| crystal | symmetry | theory | remark | result | lab value |
|---|---|---|---|---|---|
| CuSbSe | Pmn21 | PET-OMat-S (machine-learned potential) | - | G$_{VRH}$ 20.63 GPa; Hill-averaged Young's modulus 55.98 GPa; Poisson's ratio (Hill) 0.357; speed of sound (longitudinal, polycrystalline) 3.703 km/s; shear sound speed (polycrystalline) 1.746 km/s; Debye temperature from elastic constants 210.0 K | - |
| RhPt$_{2}$Pd | P4/mmm | PET-OMat-S (machine-learned potential) | - | G$_{VRH}$ 67.05 GPa; Hill-averaged Young's modulus 182.3 GPa; C$_{11}$ 321.0 GPa; C$_{12}$ 149.7 GPa; C$_{13}$ 183.3 GPa; C$_{33}$ 271.2 GPa | - |
| Ag$_{2}$TeI$_{4}$ | I4/m | GFN1-xTB (tight binding) | - | G$_{VRH}$ 6.44 GPa; Hill-averaged Young's modulus 15.99 GPa; C$_{11}$ 19.16 GPa; C$_{12}$ 0.00 GPa; C$_{13}$ 8.08 GPa | - |
| ordered Ga$_{0.4}$Al$_{0.6}$Bi | I$\bar{4}$m2 | DFT-LDA | - | G$_{VRH}$ 25.73 GPa; Hill-averaged Young's modulus 65.21 GPa; C$_{11}$ 85.20 GPa; C$_{12}$ 20.52 GPa; C$_{13}$ 34.60 GPa; C$_{33}$ 70.01 GPa | - |
| LiMgTlO3 | Imm2 | PET-OMat-S (machine-learned potential) | - | G$_{VRH}$ 41.10 GPa; Hill-averaged Young's modulus 107.9 GPa; Poisson's ratio (Hill) 0.312; speed of sound (longitudinal, polycrystalline) 4.729 km/s; shear sound speed (polycrystalline) 2.470 km/s; Debye temperature from elastic constants 362.9 K | - |
| Pt$_{9}$Cd$_{2}$In | P$\bar{3}$m1 | PET-OMAD-S (machine-learned potential) | - | G$_{VRH}$ 56.93 GPa; Hill-averaged Young's modulus 155.7 GPa; highest zone-center phonon frequency of the computed cell 186.3 1/cm; excess enthalpy over a mechanical mixture of Pm$\bar{3}$m Pt$_{3}$In and Pm$\bar{3}$m Pt$_{3}$Cd 2.562 meV/atom; Poisson's ratio (Hill) 0.368; speed of sound (longitudinal, polycrystalline) 3.849 km/s | - |
| MnNi$_{2}$Pt$_{9}$ | P$\bar{3}$m1 | MACE-MPA-0 (machine-learned potential) | - | G$_{VRH}$ 78.69 GPa; Hill-averaged Young's modulus 212.5 GPa; highest zone-center phonon frequency of the computed cell 194.1 1/cm; excess enthalpy over a mechanical mixture of Pm$\bar{3}$m MnPt$_{3}$ and Pm$\bar{3}$m NiPt$_{3}$ 5.713 meV/atom; Poisson's ratio (Hill) 0.350; speed of sound (longitudinal, polycrystalline) 4.354 km/s | - |
| HfW3B4 | Pmm2 | PET-OMAD-S (machine-learned potential) | - | G$_{VRH}$ 170.3 GPa; Hill-averaged Young's modulus 423.7 GPa; Poisson's ratio (Hill) 0.244; speed of sound (longitudinal, polycrystalline) 5.803 km/s; shear sound speed (polycrystalline) 3.377 km/s; Debye temperature from elastic constants 505.5 K | - |
| HfNbZnC | P$\bar{3}$m1 | SevenNet-l3i5 (machine-learned potential) | - | G$_{VRH}$ 63.14 GPa; Hill-averaged Young's modulus 166.5 GPa; C$_{11}$ 217.5 GPa; C$_{12}$ 110.2 GPa; C$_{13}$ 125.9 GPa; C$_{33}$ 218.5 GPa | - |
| CaYCo$_{2}$Ge$_{2}$ | P$\bar{3}$m1 | PET-OMat-S (machine-learned potential) | doubtful: it relaxed to a cell whose proportions differ from the given one's by over 8% | G$_{VRH}$ 30.73 GPa; Hill-averaged Young's modulus 81.84 GPa; C$_{11}$ 148.6 GPa; C$_{12}$ 93.92 GPa; C$_{13}$ 53.81 GPa; C$_{33}$ 84.55 GPa | - |
| Zr$_{3}$Au$_{6}$Fe$_{2}$Co | C2/m | PET-OMat-S (machine-learned potential) | - | G$_{VRH}$ 28.67 GPa; Hill-averaged Young's modulus 79.41 GPa; Poisson's ratio (Hill) 0.385; speed of sound (longitudinal, polycrystalline) 3.381 km/s; shear sound speed (polycrystalline) 1.461 km/s; Debye temperature from elastic constants 192.0 K | - |
| TlLiCa3O4 | Cm | MACE-MPA-0 (machine-learned potential) | - | G$_{VRH}$ 22.32 GPa; Hill-averaged Young's modulus 55.16 GPa; Poisson's ratio (Hill) 0.236; speed of sound (longitudinal, polycrystalline) 3.900 km/s; shear sound speed (polycrystalline) 2.293 km/s; Debye temperature from elastic constants 293.2 K | - |
| Cs2MoOF5 | I4mm | GGA-PBEsol | - | G$_{VRH}$ 5.52 GPa; Hill-averaged Young's modulus 14.70 GPa; C$_{11}$ 23.09 GPa; C$_{12}$ 11.10 GPa; C$_{13}$ 10.80 GPa; C$_{33}$ 20.49 GPa | - |
| scandium sesquiselenide (Sc$_{2}$Se$_{3}$) | R$\bar{3}$m | PET-OMat-S+D3(BJ) (machine-learned potential) | - | G$_{VRH}$ 23.66 GPa; Hill-averaged Young's modulus 58.98 GPa; C$_{11}$ 97.86 GPa; C$_{12}$ 25.25 GPa; C$_{13}$ 16.38 GPa; C$_{33}$ 53.94 GPa | - |
| KRb3SeSO6 | P3m1, no. 156 | GGA-PBEsol | - | G$_{VRH}$ 10.89 GPa; Hill-averaged Young's modulus 28.73 GPa; C$_{11}$ 51.99 GPa; C$_{12}$ 20.68 GPa; C$_{13}$ 16.51 GPa; C$_{33}$ 33.87 GPa | - |
| Sr$_{2}$SnI$_{6}$ | C2/m | PET-OMat-S+D3(BJ) (machine-learned potential) | - | G$_{VRH}$ 6.09 GPa; Hill-averaged Young's modulus 15.73 GPa; Poisson's ratio (Hill) 0.292 | - |
| strontium molybdate(VI) (SrMoO$_{4}$) | Cmcm | r²SCAN | - | G$_{VRH}$ 19.75 GPa; Hill-averaged Young's modulus 52.37 GPa; Poisson's ratio (Hill) 0.326; speed of sound (longitudinal, polycrystalline) 4.305 km/s; shear sound speed (polycrystalline) 2.188 km/s | SrMoO4 (I41/a): shear modulus 36.37 GPa (298 K, Hill average from single-crystal elastic constants, ultrasonic pulse), Young's modulus 87 GPa, Poisson's ratio 0.3, longitudinal speed of sound 5.079 km/s (Hill average from single-crystal elastic constants, ultrasonic pulse), transverse speed of sound 2.712 km/s (Hill average from single-crystal elastic constants, ultrasonic pulse) |
| InB$_{4}$As$_{5}$ | Imm2 | PET-MAD-S 1.6 (machine-learned potential) | - | G$_{VRH}$ 82.43 GPa; Hill-averaged Young's modulus 197.7 GPa; highest zone-center phonon frequency of the computed cell 675.1 1/cm; Poisson's ratio (Hill) 0.199; empirically estimated Vickers hardness 12.45 GPa; speed of sound (longitudinal, polycrystalline) 6.289 km/s | - |
| CsRbSeF$_{6}$ | P3m1 | PET-MAD-S 1.6 (machine-learned potential) | - | G$_{VRH}$ 11.04 GPa; Hill-averaged Young's modulus 29.10 GPa; Poisson's ratio (Hill) 0.318; speed of sound (longitudinal, polycrystalline) 3.097 km/s; shear sound speed (polycrystalline) 1.599 km/s; Debye temperature from elastic constants 205.0 K | - |
| Sc4InB2S | P-6m2 | PET-MAD-S 1.6 (machine-learned potential) | - | G$_{VRH}$ 29.28 GPa; Hill-averaged Young's modulus 77.27 GPa; C$_{11}$ 106.7 GPa; C$_{12}$ 63.39 GPa; C$_{13}$ 42.99 GPa; C$_{33}$ 130.1 GPa | - |
| MgCd$_{3}$Zn$_{2}$Se$_{6}$ | P3m1 | PET-OMat-S (machine-learned potential) | - | G$_{VRH}$ 17.75 GPa; Hill-averaged Young's modulus 47.34 GPa; C$_{11}$ 70.33 GPa; C$_{12}$ 36.49 GPa; C$_{13}$ 31.81 GPa; C$_{33}$ 85.40 GPa | - |
| AuCuZn | P3m1 | MACE-MPA-0 (machine-learned potential) | - | G$_{VRH}$ 26.18 GPa; Hill-averaged Young's modulus 73.27 GPa; C$_{11}$ 191.2 GPa; C$_{12}$ 99.47 GPa; C$_{13}$ 78.65 GPa; C$_{33}$ 194.8 GPa | - |
| GaAl$_{5}$As$_{6}$ | Pmm2 | GGA-PBEsol | - | G$_{VRH}$ 40.05 GPa; Hill-averaged Young's modulus 101.3 GPa; Poisson's ratio (Hill) 0.265; empirically estimated Vickers hardness 6.048 GPa; speed of sound (longitudinal, polycrystalline) 5.630 km/s | - |
| BaAuGaGe2 | I-4m2 | PET-MAD-S 1.6 (machine-learned potential) | - | G$_{VRH}$ 23.01 GPa; Hill-averaged Young's modulus 61.20 GPa; C$_{11}$ 89.35 GPa; C$_{12}$ 43.03 GPa; C$_{13}$ 49.53 GPa; C$_{33}$ 77.53 GPa | - |